Simulation summary

## F at the Σ3 (111) symmetric tilt boundary about [1-10] in bcc W, interstitial, 2.87 solute atoms per nm²
PBEsol + Landauer transport results
remark: the same calculation in r2SCAN missed its lab check on pure metals' clean boundaries; the solute changed the boundary's structure; the functionals differ widely on the added resistance; may not be converged
additional specific resistance due to the solute: -0.11 fΩ m²
AR: 1.30 fΩ m²
mean electron reflectivity: 54.7 %
area-normalized Landauer conductance: 0.4212 ×10¹⁵ S/m²

## Co substituting for Ti at the (101) twin boundary in C54 TiSi2, 1.24 solute atoms per nm², with a the shortest axis and c the longest
LAK + Landauer transport results
remark: the same calculation in r2SCAN missed its lab check on pure metals' clean boundaries; may not be converged
additional specific resistance due to the solute: 0.64 fΩ m²
AR: 1.60 fΩ m²
mean electron reflectivity: 50.9 %
area-normalized Landauer conductance: 0.3174 ×10¹⁵ S/m²

## Ag-decorated (11-21)[1-100] symmetric tilt grain boundary in hcp Ru, substituting for Ru, 4.77 solute atoms per nm²
PBEsol + Landauer transport results
remark: the same calculation in r2SCAN missed its lab check on pure metals' clean boundaries; may not be converged
additional specific resistance due to the solute: 0.305 fΩ m²
AR: 0.702 fΩ m²
mean electron reflectivity: 52.4 %
area-normalized Landauer conductance: 0.7453 ×10¹⁵ S/m²

## Ag-decorated Σ5 (310)[001] symmetric tilt GB in face-centred cubic Ir, substituting for Ir, 4.28 solute atoms per nm²
LAK + Landauer transport results
remark: the same calculation in r2SCAN missed its lab check on pure metals' clean boundaries; the solute changed the boundary's structure; may not be converged
additional specific resistance due to the solute: 0.024 fΩ m²
AR: 0.844 fΩ m²
mean electron reflectivity: 63.0 %
area-normalized Landauer conductance: 0.7462 ×10¹⁵ S/m²

## Mo substituting for Al at the Σ9 (221)[1-10] symmetric tilt grain boundary in CsCl-type NiAl, 1.35 solute atoms per nm²
LAK + Landauer transport results
remark: the same calculation in r2SCAN missed its lab check on pure metals' clean boundaries; a lower structure may exist; may not be converged
additional specific resistance due to the solute: 0.11 fΩ m²
AR: 1.29 fΩ m²
mean electron reflectivity: 57.8 %
area-normalized Landauer conductance: 0.4469 ×10¹⁵ S/m²

## Si at the Σ19 (331)[1-10] symmetric tilt grain boundary in fcc Al, substituting for Al, 2.88 solute atoms per nm²
LAK + Landauer transport results
remark: the same calculation in r2SCAN missed its lab check on pure metals' clean boundaries; may not be converged
additional specific resistance due to the solute: 0.011 fΩ m²
AR: 0.393 fΩ m²
mean electron reflectivity: 34.6 %
area-normalized Landauer conductance: 0.8801 ×10¹⁵ S/m²

## Ni-doped Σ13 (320)[001] symmetric tilt GB in fcc Cu, substituting for Cu, 1.45 solute atoms per nm²
r2SCAN + Landauer transport results
remark: this method missed its lab check on pure metals' clean boundaries; the solute hardly binds there; the solute's site lies off the boundary plane; may not be converged
additional specific resistance due to the solute: 0.023 fΩ m²
AR: 0.140 fΩ m²
mean electron reflectivity: 14.0 %
area-normalized Landauer conductance: 1.001 ×10¹⁵ S/m²

## Ru at the Σ5 (001) twist grain boundary in fcc Rh, substituting for Rh, 2.77 solute atoms per nm²
LAK + Landauer transport results
remark: the same calculation in r2SCAN missed its lab check on pure metals' clean boundaries; may not be converged
additional specific resistance due to the solute: 0.027 fΩ m²
AR: 0.402 fΩ m²
mean electron reflectivity: 49.1 %
area-normalized Landauer conductance: 1.220 ×10¹⁵ S/m²

## tin at a Σ5 (001) twist boundary in body-centered cubic molybdenum, substituting for Mo, 2.01 solute atoms per nm²
r2SCAN + Landauer transport results
remark: this method missed its lab check on pure metals' clean boundaries; may not be converged
additional specific resistance due to the solute: 0.1 fΩ m²
AR: 1.22 fΩ m²
mean electron reflectivity: 60.0 %
area-normalized Landauer conductance: 0.4933 ×10¹⁵ S/m²

## Σ9(221)[1-10] STGB in CsCl-type RuAl with Ti substituted for Ru, 3.75 solute atoms per nm²
PBEsol + Landauer transport results
remark: the same calculation in r2SCAN missed its lab check on pure metals' clean boundaries; may not be converged
additional specific resistance due to the solute: 0.529 fΩ m²
AR: 1.35 fΩ m²
mean electron reflectivity: 65.0 %
area-normalized Landauer conductance: 0.4823 ×10¹⁵ S/m²